a-InGaZnO$_4$ at a low density of 4.75 g/cm³, In atom (with a share of the trapped electrons; neighbours O at 2.06, 2.13 and 2.22 Å; nearest metal Zn at 2.92 Å; 5.11 Å from the defect) at interstitial H (charge -1; as a hydroxyl; nearest metals Zn at 2.3 Å, In at 2.6 Å, In at 2.7 Å, In at 2.8 Å and Ga at 2.9 Å) by r2SCAN meta-GGA (remark: a learned potential made the glass; metals trap two of the electrons, and in HSE06 such forms are almost never as stable as charge +1; includes a lasting rearrangement of the glass) → additional s electron count in the atom's sphere compared with its defect-free value 0.15
amorphous Al$_2$O$_3$ with 7.2 OH/nm², MoCl5 adsorbed on a full inhibitor layer of hexanethiol (bound by HexSH + OH* → C6H13S* + H2O; 4.5 per nm²), less one molecule per cell,, 1.11 nm² supercell by r2SCAN+rVV10 (remark: not checked against measurements; includes a rearrangement of the surface; one patch of a glass that a learned potential made; the slab has a lower form) → E$_{ads}$ of the molecule (negative = bound) -0.90 eV
bare (0001) face of ruthenium, (2,4-dimethylpentadienyl)(ethylcyclopentadienyl)ruthenium adsorbed on a full inhibitor layer of aniline (bound by aniline → C6H6N* + ½ H2; 1.9 per nm²), 1.57 nm² supercell by transition-state theory on r2SCAN+rVV10 (remark: not checked against measurements; with estimated vibrations) → Arrhenius activation energy of molecular desorption at 250 °C 0.98 eV, log10(A$_{des}$ / s⁻¹) for molecular desorption at 250 °C 18.9, log10[k$_{des}$,mol (s⁻¹)] at 150 °C 7.2, log10[k$_{des}$,mol (s⁻¹)] at 250 °C 9.5, log10[k$_{des}$,mol (s⁻¹)] at 350 °C 11.0
BaPt$_2$Ga$_2$ (space group P2$_1$/c), structure optimized with r2SCAN, axes chosen so that a > c > b by DFT (PBEsol) → ρλ product (constant mean free path, from the direction-averaged conductivity) 29.5 ×10⁻¹⁶ Ω m²
Al(CH$_3$CH(CH$_2$)CH$_3$)3 on Al-terminated RuAl(100) by detailed balance with unit sticking on rev-vdW-DF2 (remark: this method missed its lab check on binding energies) → desorption rate constant at 200 °C, log10(k/s⁻¹) 3.5, desorption rate constant at 300 °C, log10(k/s⁻¹) 6.3, desorption rate constant at 400 °C, log10(k/s⁻¹) 8.2
wurtzite AlN (space group P63mc), B migration by the vacancy mechanism, path: the lowest for long-range travel within one plane, on Al's site, paired with a vacancy of Al, charge -3 by HSE06 hybrid DFT (remark: a rival form or path lies close; not checked against measurements) → ΔV$_m$ (> 0 if the migration barrier rises under compression) 0.6 Å3, biaxial strain sensitivity of the activation energy for migration, (001) plane, tension positive 30 meV/%, min. dE_m/dε over orientations (uniaxial stress ∥ [100], tensile ε > 0) -40 meV/%, largest (most positive) strain coefficient of the migration energy among orientations, under uniaxial tension along [100] 41 meV/%
amorphous In-Ga-Zn oxide (In:Ga:Zn = 10:1:1), H atom (neighbours In at 1.84 Å (which has 4 O), In at 1.99 Å (4 O); nearest O at 2.79 and 2.84 Å) at an O vacancy holding one H (charge +1; as H on metal; the missing O was bonded to 3 In and 1 Zn; nearest metals In at 2.1 Å, In at 2.2 Å, Zn at 2.4 Å, In at 2.8 Å and In at 3.4 Å) by LAK on r2SCAN geometries (remark: such values missed their lab check, which had only other elements; a learned potential made the glass) → quadrupolar coupling C_Q(²H) 0.059 MHz, asymmetry η$_Q$ of the quadrupole coupling tensor 0.19
O substituting for one Al atom in the outermost atomic layer of Al-terminated NiAl(100), oxygen relaxes away from the ideal site by BEEF-vdW on rescaled rev-vdW-DF2 geometries (remark: the same calculation in rev-vdW-DF2 missed its lab check on pure metals; metastable, as the impurity lies over 1 eV lower away from the site) → E$_{seg}$ (vs. equivalent site 5.7 Å deep, negative when this site is preferred) -2.70 eV
OH-terminated SiO$_2$(101) (α-cristobalite, single silanols, 4.9 OH nm⁻²), etch step (*O)3SiF + PF3(g) → (*O)2SiF2 + *OPF2 (PF3 breaking the Si-O back bond), 1.63 nm² surface cell by transition-state theory on r2SCAN+rVV10 (remark: this method missed its lab check on barriers) → log10 of the elementary-step rate per free surface site in s⁻¹ from the gas at p = 1 Torr and T = 25 °C -29.0, log10 of the elementary-step rate per free surface site in s⁻¹ from the gas at p = 1 Torr and T = 250 °C -16.1, log10 of the elementary-step rate per free surface site in s⁻¹ from the gas at p = 1 Torr and T = 600 °C -9.0, log10 k (k in s⁻¹, reaction from the adsorbed state, 25 °C) -22.8, log10 k (k in s⁻¹, reaction from the adsorbed state, 250 °C) -8.1, log10 k (k in s⁻¹, reaction from the adsorbed state, 600 °C) -0.3
the reaction Ta(N(CH3)2)(NH3)* → Ta(HN(CH3)2)(NH2)* on N-terminated ε-TaN(10-11) by r2SCAN+rVV10//rev-vdW-DF2 (remark: this method puts whole depositions too far uphill) → reaction energy E$_{rxn}$, non-interacting separate adsorbates -0.25 eV
gaseous Ru(O)H, name: hydridooxoruthenium by ωB97M-V without VV10//ωB97X-D3(BJ) (remark: not checked against measurements) → static electronic polarizability (α$_{xx}$ + α$_{yy}$ + α$_{zz}$)/3 6.47 Å3
fluorite-type CoSi$_2$, Mo$_{Co}$–V$_{Co}$ complex, lowest-energy state along the hop path by RPBE (remark: not checked against measurements) → relaxation volume ΔV$_{rel}$ 5.1 Å3
WO3 (space group P21/c), interstitial Si by HSE06 + a hydrogenic model with r2SCAN's band mass (remark: a lower state may be missing; the host's gap is unsure; this method missed its lab check) → charge-state transition level (4+/3+) referenced to the VBM 2.91 eV, charge-state transition level (4+/3+) under the CBM 0.20 eV, charge-state transition level (3+/2+) referenced to the VBM 3.00 eV, charge-state transition level (3+/2+) under the CBM 0.11 eV, charge-state transition level (2+/1+) referenced to the VBM 3.06 eV, charge-state transition level (2+/1+) under the CBM 0.05 eV
heavily doped GaAs (F-43m) with 1.56% substitution of As by Si ([Si] = 3.4×10²⁰ cm⁻³), without spin-orbit coupling, periodic arrangement of neutral dopant atoms, undoped bulk r2SCAN cell dimensions by TASK on r2SCAN geometries (remark: not checked against measurements) → Fermi level position below the valence band maximum 0.147 eV, height of the conduction-band minimum (CBM) above the Fermi energy 1.662 eV
monoclinic HfO$_2$, vanadium replacing Hf by G0W0@r2SCAN + r2SCAN relaxation energies (remark: less sure for a partly filled d or f shell; the host's gap may be too narrow; not converged with the cell's size; not checked against measurements) → charge-state transition level (1+/0) referenced to the VBM 1.94 eV
splitting of surface-bound AlH$_3$(N(CH$_3$)$_3$) into surface-bound AlH$_3$ and N(CH$_3$)$_3$ fragments on the (111) face of copper by rev-vdW-DF2 (remark: it probably has a faster way to split) → aluminum-nitrogen distance in the activated complex (bond being broken) 3.51 Å, ν$_{imag}$ of the transition state (magnitude, slab frozen) 56 1/cm, q$_{Bader}$(ads) at the TS 0.29 e, zero-point energy correction to the forward activation energy -0.08 eV
AlF adsorbed on Ir(111), surface cell area 1.03 nm² by r2SCAN+rVV10//rev-vdW-DF2 (remark: not checked against measurements; lies above a mixture of thinner and denser layers in rev-vdW-DF2) → adsorption energy per adsorbate averaged over the adlayer, 5.8 per square nanometre, negative if bound -4.27 eV, adsorption energy per adsorbate averaged over the adlayer, 9.7 per square nanometre, negative if bound -4.20 eV
the reaction Hf(Cp)* + H* → Hf* + CpH* on Si-terminated HfSi(210) (axes b < c < a) by harmonic transition-state theory on optB88-vdW//rev-vdW-DF2 (remark: the same calculation in rev-vdW-DF2 missed its lab check on barriers; only an estimate, as no saddle converged) → log₁₀(k$_1$/s⁻¹), forward step, per site with θ = 1 for each adsorbed reactant, T = 200 °C -18.1, log₁₀(k$_1$/s⁻¹), forward step, per site with θ = 1 for each adsorbed reactant, T = 300 °C -12.7, log₁₀(k$_1$/s⁻¹), forward step, per site with θ = 1 for each adsorbed reactant, T = 400 °C -9.0, log10 of the reverse rate constant in s⁻¹ at 300 °C, per site at unit coverages 7.5
HfZrO$_4$ (space group P$\bar{1}$), point defect Ge$_{Hf}$, alloy with an ordered atomic arrangement by HSE06 hybrid DFT (remark: the host's gap may be too narrow) → charge-state transition level (0/2-) referenced to the VBM 3.82 eV, charge-state transition level (0/2-) under the CBM 1.63 eV
adsorbate-free Mo (110) facet, intact adsorbed HCOOH, areal coverage of 0.89 per square nanometer by r2SCAN on r2SCAN+rVV10 geometries → Φ (with adsorbate) 4.22 eV
gas-phase ion-pair formation e⁻ + Hf(NEt2) → Hf⁺ + NEt2⁻ + e⁻ by PBE0-D3(BJ)//ωB97X-D3(BJ) (remark: not checked against measurements; an atom's spin-orbit lowering may be too small) → minimum energy thermochemically required for the reaction at 0 K 9.84 eV
amorphous In-Ga-O with In:Ga = 1:1, In atom (neighbours O at 2.12, 2.17, 2.18, 2.22 and 2.58 Å; nearest metal Ga at 3.30 Å; 1.95 Å from the defect) with the most spin in its sphere at an O vacancy (charge +1; the missing O was bonded to 2 In and 1 Ga; nearest metals In at 1.9 Å, In at 2.0 Å, Ga at 2.3 Å, Ga at 3.6 Å and Ga at 3.6 Å) by r2SCAN meta-GGA (remark: not checked against measurements; a learned potential made the glass; this method's Ga and In couplings were 30 to 70% too small in two measured radicals; the isotropic part lacks core polarization; this form is never the stable one in HSE06) → ¹¹⁵In Fermi contact hyperfine coupling 3525 MHz, principal ¹¹⁵In hyperfine coupling constant of least magnitude 3459 MHz, A$_{mid}$(¹¹⁵In) (hyperfine principal value of intermediate magnitude) 3463 MHz, largest-magnitude eigenvalue of the In-115 hyperfine matrix 3654 MHz
GaAs, point defect Ba$_{Ga}$, q = -1, Ba relaxed off-site, no electron–phonon scattering, defect density 1e20 cm⁻³ by HSE06 (partly with r2SCAN force constants) + T-matrix and Boltzmann transport (remark: the same calculation in r2SCAN missed its lab check on dopants that give free carriers; from a small supercell, whose images affect the defect strongly; rough, as an atom is too loosely held to be harmonic) → LTC at 300 K with the defect modelled solely by its mass difference ΔM 34.7 W/(m K)
Cl on O's site in amorphous In-Ga oxide (In:Ga = 1:5), at an O site originally bonded to Ga at 1.87 Å, Ga at 1.91 Å, Ga at 1.92 Å, Fermi level at the conduction band minimum, against ½Cl2 and ½O2 by HSE06 (relaxed in HSE06) (remark: a learned potential made the glass; not checked against measurements; one site in one model) → E^f (q = +1) 2.38 eV, E^f (q = -1) 4.16 eV
V_O defect in the interface region of a-HfO$_2$ on a-Al$_2$O$_3$, 3-coordinated site (all Al) in amorphous Al$_2$O$_3$, 3.1 Å away from interface 2 by HSE06 hybrid DFT (remark: one site in one model; a metastable level; the defect moves or rebonds away from this site; not converged with the cell's size; a lower structure may be missing; this method missed its lab check; includes rebonding) → charge transition level above the a-HfO$_2$ VBM for +1 → +2, at the fixed geometry of the initial charge state 1.49 eV, offset ΔQ of the potential energy minima in the configuration coordinate diagram, +2/+1 8.8 amu^½ Å
gas-phase electron-impact dissociative ionization e + HNC → CN⁺ + H + 2e, parent molecule: hydrogen isocyanide by ωB97M-V//ωB97X-D3(BJ) → minimum energy thermochemically required for the reaction at 0 K 18.96 eV
the gas-phase dissociative electron attachment e⁻ + CF3COOH → CF3CO + OH⁻, parent molecule: trifluoroacetic acid by CCSD(T)//ωB97X-D3(BJ) (remark: not checked against measurements) → minimum energy thermochemically required for the reaction at 0 K 2.86 eV
gas-phase dissociative electron attachment e⁻ + PdCp(allyl) → Pd(allyl)⁻ (rearranged) + Cp by B2GP-PLYP-D3(BJ)//ωB97X-D3(BJ) (remark: not checked against measurements) → minimum energy thermochemically required for the reaction at 0 K 2.41 eV
(11$\bar{2}$0)-oriented 180° domain wall in Al$_{0.917}$Sc$_{0.042}$B$_{0.042}$N with the wurtzite structure, a-plane (armchair) inversion domain boundary, one random occupation of 240 lattice sites by r2SCAN on r2SCAN+rVV10 geometries (remark: not checked against measurements) → areal energy density of the domain wall 269 mJ/m², average barrier to domain-wall displacement by one step with the wall constrained to stay planar 276 mJ/m²
thermal atomic layer deposition of IrSi from sequential IrCl(CO)$_3$ and Si$_3$H$_8$ pulses on the silicon-terminated IrSi(011) surface (lattice parameters b < a < c), doses: 10 Pa for 2 s then 100 Pa for 10 s, with 5 s purges by a mean-field microkinetic model on RPBE//rev-vdW-DF2 (worse than guessing on published processes) (remark: this model missed its lab check; growth from the precursor alone may be false; the model has no sink for the precursor's carbon, so any that stays limits growth; some by-products' volatility is assumed; self-limited growth, off the film's composition) → net Ir GPC at 300 °C 1.2 atoms/nm², net Si GPC at 300 °C 0.024 atoms/nm²
amorphous Ga-Zn-O with Ga:Zn = 5:1, O atom (bonded to 3 Ga; 2.96 Å from the defect) at interstitial H (charge +1; as a hydroxyl; nearest metals Ga at 2.4 Å, Ga at 2.6 Å, Ga at 2.6 Å, Ga at 2.8 Å and Ga at 3.4 Å) by LAK on r2SCAN geometries (remark: such values missed their lab check; a learned potential made the glass; includes a lasting rearrangement of the glass) → ¹⁷O quadrupole coupling constant (C_Q) 4.30 MHz
beta-Ga$_2$O$_3$ (space group C2/m), point defect Si$_{Ga}$, Ga_tet site, +1 charge state, n$_{def}$ = 1×10²⁰ cm⁻³, scattering by free carriers not included by HSE06 (partly with r2SCAN force constants) + T-matrix and Boltzmann transport (remark: the same calculation in r2SCAN missed its lab check on dopants that give free carriers; the defect's scattering is probably a little low) → average phonon-defect scattering rate at 1.5 THz due to force-constant changes only 2.1 ns⁻¹, average phonon-defect scattering rate at 2 THz due to force-constant changes only 20 ns⁻¹, average phonon-defect scattering rate at 3 THz due to force-constant changes only 57 ns⁻¹, average phonon-defect scattering rate at 4 THz due to force-constant changes only 60 ns⁻¹, average phonon-defect scattering rate at 6 THz due to force-constant changes only 45 ns⁻¹